tetragonal FGaO [P4₁2₁2, no. 92] by r²SCAN -> rigidity modulus 31 GPa, Young modulus 85 GPa
tetragonal CuO₂SeSr₂ [P4/mmm, no. 123] by r²SCAN -> rigidity modulus 45 GPa, Young modulus 113 GPa
fcc Co by r²SCAN -> rigidity modulus 108 GPa, Young modulus 276 GPa [observed: Young's modulus = 199.7 GPa (β (fcc), 298 K); Co (P63/mmc): shear modulus = 79.3 GPa]
orthorhombic O₃SmTi by r²SCAN+U -> rigidity modulus 73 GPa, Young modulus 194 GPa